Calculated properties

Within r²SCAN+U, Ba16Mn7TiO32 (space group C2/m, No. 12) is found to have an incompressibility of 108 GPa.
Within r2SCAN, Ti2WGa (space group P4/mmm, No. 123) is found to have an incompressibility of 160 GPa.